First-principles data

HfRuRhIn [P-43m, No. 215], +3% (111) biaxial strain, out-of-plane dimension fixed by GAM => E(ε) − E(0) 33.72 meV/atom, half-trace of the in-plane stress tensor (compression negative) 10.68 GPa
BaPdGa<sub>6</sub> [P4/mmm, No. 123] by PET-OMAD-S (machine-learned potential) => E<sub>f</sub> -0.47 eV/atom
zinc-blende BeS [F-43m], -2% biaxial strain in the (001) plane by HSE => theoretical E<sub>g</sub> 3.85 eV; vs observed: unstrained BeS (F-43m): band gap = 5.5 eV
RuMo4Ni [P3m1], at 7.5 GPa by GGA-PBEsol => electronic density of states near the Fermi level (within about 0.2 eV) 0.936 states/eV per atom
V3Ta5 [P4/mmm], -1% biaxial strain in the (001) plane by r²SCAN => electronic density of states near the Fermi level (within about 0.2 eV) 1.542 states/eV per atom, half-trace of the in-plane stress tensor (compression negative) -2.782 GPa
Hf<sub>2</sub>Fe<sub>2</sub>RhPdAl<sub>2</sub> [P-4m2, No. 115] by mBEEF (remark: doubtful: it includes the strain energy of another functional's geometry) => E<sub>f</sub> -0.75 eV/atom
hexagonal Y<sub>2</sub>O<sub>3</sub> [P-3m1, No. 164] by sX-LDA => theoretical minimum direct energy gap 6.148 eV, G<sub>VRH</sub> 61.95 GPa, isotropic Young's modulus in the Voigt–Reuss–Hill (VRH) scheme 166.2 GPa, single-crystal elastic constant C11 303.1 GPa, single-crystal elastic constant C12 175.3 GPa, single-crystal elastic constant C13 117.1 GPa; vs observed: Y2O3 (Ia-3): band gap = 5.5 eV, Young's modulus = 180 GPa (ceramic, 298 K, extrapolated to zero porosity); Y2O3 (cubic, Ia-3): shear modulus = 66.3 GPa
Li<sub>2</sub>CaAg<sub>2</sub>As<sub>2</sub> [R-3m, No. 166], under uniaxial strain of +0.75% in the [0001] direction by PET-MAD-S 1.6 (machine-learned potential) => atomic volume 18.9 Å³/atom
ordered Cd<sub>0.25</sub>Zn<sub>0.75</sub>S [P-4m2, No. 115] by GGA-PBEsol => unit-cell parameter a 3.854 Å, lattice parameter c 11.03 Å, mass density 4.426 g/cm3, average nearest-neighbor distance 2.349 Å
C<sub>4</sub>Cl<sub>3</sub>CoO<sub>4</sub>Pb [R3, No. 146] by M11 => theoretical E<sub>g</sub> 8.36 eV
Zn<sub>3</sub>CuO [Pm-3m, No. 221], in the Ni<sub>3</sub>CuO lattice by PET-OMat-S (machine-learned potential) => longitudinal sound velocity v<sub>l</sub> (polycrystalline) 5.826 km s⁻¹, transverse wave speed c<sub>T</sub> in a polycrystalline solid 2.170 km s⁻¹, θ<sub>D</sub> from elastic constants 324.0 K
C<sub>2</sub>F<sub>3</sub>N [Cmc2<sub>1</sub>, No. 36], P = 3 GPa by mBEEF => m<sub>e</sub>* 2.04 m₀
Ir<sub>3</sub>Cu<sub>5</sub> [P4mm, No. 99] by GGA-PBEsol => atomic volume 12.6 Å³/atom
In<sub>2</sub>Ga<sub>2</sub>ZnCuO<sub>8</sub> [Pm, No. 6], +2% [010] uniaxial strain, lateral dimensions fixed by GGA-PBEsol => total magnetic moment per atom 0.07 μB per atom
NdSCl [P4/nmm, No. 129] by revM06 => largest local spin magnetic moment μ<sub>spin</sub> 3.198 μ_B
InS, sheet by GGA-PBEsol => CBM depth below vacuum 4.49 eV
TiVCr [Imma, No. 74], in the TiTaCr lattice by GGA-PBEsol => θ<sub>D</sub> from elastic constants 366.2 K
Sc3Te4 [I-43d] by HSE (remark: doubtful: it includes the strain energy of another functional's geometry) => E<sub>f</sub> -1.20 eV/atom
Li<sub>3</sub>TaO<sub>4</sub> [I-43m, No. 217] by SevenNet-0 (machine-learned potential) => longitudinal sound velocity v<sub>l</sub> (polycrystalline) 5.430 km s⁻¹, transverse wave speed c<sub>T</sub> in a polycrystalline solid 3.049 km s⁻¹, θ<sub>D</sub> from elastic constants 474.4 K
Lu<sub>6</sub>ZnIn<sub>2</sub> [P-62m, No. 189] by PET-OMat-S (machine-learned potential) => wavenumber of the lowest-lying optical phonon at the Brillouin zone centre (negative if imaginary) 40.55 cm⁻¹
TaSnS<sub>2</sub>Se<sub>2</sub> [P-3m1, No. 164] by HSE (remark: doubtful: it includes the strain energy of another functional's geometry) => E<sub>f</sub> -0.62 eV/atom
ZrTaReMoS8 [Pmm2] by rVV10 => atomic volume 19.7 Å³/atom
Rh<sub>2</sub>CuAl [P2/m, No. 10] by r²SCAN => electronic density of states near the Fermi level (within about 0.2 eV) 0.577 states/eV per atom
Ta<sub>3</sub>B<sub>2</sub> [P4/mbm, No. 127], +1.5% [100] uniaxial strain, lateral dimensions fixed by r²SCAN => electronic density of states near the Fermi level (within about 0.2 eV) 0.245 states/eV per atom, E(ε) − E(0) 4.686 meV/atom, applied uniaxial stress (σ > 0 for tension) 7.948 GPa